## amorphous HfO2 surface with an OH density of 6.7 nm⁻², reaction O-H* + Hf(NMe2)4 → O-Hf(NMe2)3* + HNMe2 (Hf(NMe2)4 = tetrakis(dimethylamido)hafnium) at a full inhibitor layer of phenylphosphonic acid (bound by PhPO3H2 + OH* → PC6H5O3* + H* + H2O; 3.3 per nm²), less one molecule per cell,, cell footprint 1.19 nm²
r²SCAN+rVV10 results
remark: not checked against measurements; one patch of a glass that a learned potential made
transition-state energy relative to the separated reactants: -0.53 eV
energy barrier with respect to the adsorbed state: 0.51 eV
ΔE‡ shift of the TS level by the inhibitor (inhibited − uninhibited, best site on each): 1.53 eV
energy of the adsorbed products relative to the separated reactants: -1.51 eV
E(separated products) − E(separated reactants): -2.50 eV

## model SiOCH: methylated a-SiO2, 2.8 Si-CH3 nm⁻², 1.4 OH nm⁻², reaction O-H* + Cu(dmap)2 → O-Cu(dmap)* + Hdmap (Cu(dmap)2 = bis(1-dimethylamino-2-propoxo)copper) at a full inhibitor layer of (dimethylamino)trimethylsilane (bound by SiMe3(NMe2) + H* → SiC3H9* + C2H7N; 0.7 per nm²), cell footprint 1.45 nm²
optB88-vdW//r²SCAN+rVV10 results
remark: not checked against measurements; one patch of a glass that a learned potential made; the slab may have a lower form
transition-state energy relative to the separated reactants: -0.60 eV
energy barrier with respect to the adsorbed state: 0.60 eV
ΔE‡ shift of the TS level by the inhibitor (inhibited − uninhibited, best site on each): 0.63 eV
energy of the adsorbed products relative to the separated reactants: -0.82 eV
E(separated products) − E(separated reactants): 0.40 eV

## clean TiN(100) surface, reaction MoCl5 → MoCl4* + Cl* at a full inhibitor layer of pentanenitrile (bound by BuCN → C5H8N* + ½ H2; 2.8 per nm²), less one molecule per cell,, 10 Pa gas pressure, 1.78 nm² cell
transition-state theory on rev-vdW-DF2//r²SCAN+rVV10 results
remark: not checked against measurements; an unconfirmed saddle; its electronic state is in doubt; with estimated vibrations
Arrhenius activation energy referenced to the adsorbed state at 400 °C: 0.50 eV
log10 of the forward rate constant from the adsorbed state (s⁻¹) at 400 °C: 9.4
log10 of the reverse rate constant in s⁻¹ at 400 °C: 8.2
log10 of the forward turnover frequency in s⁻¹ at 400 °C, neglecting the reverse reaction: 4.1

## bare W(110), reaction Hf(NMe2)4 → Hf(NMe2)3* + NMe2* (Hf(NMe2)4 = tetrakis(dimethylamido)hafnium) at a full inhibitor layer of (tert-butyl)(dimethylamino)dimethylsilane (bound by SiMe2(tBu)(NMe2) → SiC8H20N* + ½ H2; 2.0 per nm²), 1.48 nm² cell
optB88-vdW//r²SCAN+rVV10 results
remark: not checked against measurements; the inhibitors move aside, over an unknown barrier
energy of the adsorbed products relative to the separated reactants: 1.55 eV

## clean ruthenium (0001) surface, RuO4 adsorbed on a full inhibitor layer of 1-octanethiol (bound by OctSH → C8H17S* + ½ H2; 5.7 per nm²), 10 Pa gas pressure, 1.57 nm² cell
transition-state theory on optB88-vdW//r²SCAN+rVV10 results
remark: not checked against measurements; it binds more strongly between the inhibitors; the adsorbed precursor is ionized, so this holds only at about one per cell; with estimated vibrations
log10 θ_mol,eq (fractional, non-reactive) at 250 °C: -4.7